DFT results

tetragonal LiMn4N4 (space group I4/m), double counting: following, bands: r2scan, kelvin: 300 / r2SCAN+DMFT at 300 K, paramagnetic / paramagnet's gap by DMFT 0.0 eV / paramagnet's largest lasting local moment along one axis by DMFT 1.36 μB / largest instantaneous local moment along one axis by DMFT 2.54 μB